crystal, symmetry, system, method, remark, "shortest Ni-Ni distance (among the unstrained crystal's neighbours, at the highest stress) [Å]", "longest Ni-Ni distance (among the unstrained crystal's neighbours, at the highest stress) [Å]", "shortest Ni-Al distance (among the unstrained crystal's neighbours, at the highest stress) [Å]", "longest Ni-Al distance (among the unstrained crystal's neighbours, at the highest stress) [Å]"
Ni3Al, Pm-3m, "L12 structure, in tension along [111], other stresses relaxed", PBEsol, past the first instability in PBEsol, 2.42, 2.90, 2.42, 2.90